Simulation summary

formula & space group & case & functional & remark & surface formation energy [J/m^2] \\
\hline
SnAs & P6$_{3}$/mmc & (10-10) slab, d$_{slab}$ = 3.4 Å & PBEsol & - & 0.61 \\
Y2Al & Pnma & (001) surface, 18.7 Å film & r²SCAN & doubtful: it includes the strain energy of another functional's geometry & 1.32 \\
tetragonal CsSrCl$_{3}$ & - & (100) slab, d$_{slab}$ = 3.9 Å & r²SCAN & - & 0.29 \\
Li2MgTiO4 & I-4m2 & (100) surface, 4.0 Å film & r2SCAN+D3(BJ)-ATM & - & 0.90 \\